Calculated properties

We ran PBEsol on In7AlP8 in Pmm2 (remark: doubtful: the cells may differ in a second way, such as a distortion that only some of them made, so their differences needn't come from the stated change) and found that its mean density of states in a window of roughly ±0.4 eV centred on EF is 0.336 states/eV per atom.
We ran r2SCAN+D3(BJ) on Bi2Sb4SeTe8 in P3m1 ([1-100]–[11-20] shear strain: +4.5%) and found that its E(ε) − E(0) is 5.618 meV per atom and its shear stress σs is 1.217 GPa.
We ran PET-OMat-S (machine-learned potential) on MoCrSb4 in Cm (biaxial ε∥ = +2.4%, (001) plane) and found that its E(ε) − E(0) is 6.967 meV per atom and its mean biaxial stress (tension positive) is 2.224 GPa.
When Cd5SSeTe3 in Cm (ε_biax = +4.5% in the (001) plane, all other strains zero) is calculated with Stillinger-Weber (force field), the E(ε) − E(0) is 39.76 meV per atom and the mean biaxial stress (tension positive) is 4.262 GPa.
When In5CN4 in I4/m is calculated with CHGNet 0.3.0 (machine-learned potential), the mean atomic volume is 14 A^3/atom.
We ran LDA on Fe6In2SnPb3 in Imm2 (remark: not the ground state) and found that its mean density of states in a window of roughly ±0.4 eV centred on EF is 0.819 states/eV per atom, its spin polarisation in the vicinity of the Fermi level is -38.53 % and its largest local spin magnetic moment μ_spin is 2.263 Bohr magnetons.
We ran r2SCAN on MgTiAg4 in Cmmm ([100] axis strained uniaxially by +0.75%) and found that its longest center-to-vertex distance in the Ag coordination polyhedron is 2.969 angstrom and its mean ε_trans is -0.157 %.
When Pd7Au2 in P-31m is calculated with r2SCAN, the mean density of states in a window of roughly ±0.2 eV centred on EF is 1.540 states/eV per atom.
When ClI in P21/c is calculated with r2SCAN+D3(BJ), the mean atomic volume is 35 A^3/atom.
When γ-gallium selenide in R3m ([11-20] axis strained uniaxially by +1%) is calculated with r2SCAN+D3(BJ), the harmonic average of the effective mass of holes over crystal directions is 0.307 m_0, the E(ε) − E(0) is 0.674 meV per atom and the axial stress under uniaxial loading (tensile positive) is 0.935 GPa. Measurements on GaSe (phase not stated) find a hole mass of 0.5 m_e (density-of-states, approximate value, p-type, Hall constant).
We ran SevenNet-l3i5 (machine-learned potential) on CaAgTe2 in P4/mmm and found that its lowest Γ-point phonon frequency excluding acoustic modes (imaginary reported as negative) is -25.78 cm-1.
When H3PSe4 in Cm is calculated with r2SCAN+D3(BJ) (remark: doubtful), the a is 6.987 angstrom and the lattice constant b is 10.78 angstrom.